{"formula": "amorphous Ge21Sn12Se67", "xc": "r2SCAN with HSE06's shift", "remark": "a learned potential made the glass; this method failed a lab check: Tauc gap, between like materials", "calculated Tauc gap [eV]": 1.35}
{"formula": "a-Ti0.84Hf0.16O2", "xc": "DFT (r2SCAN)", "remark": "a learned potential made the glass", "static dielectric constant": 27.6}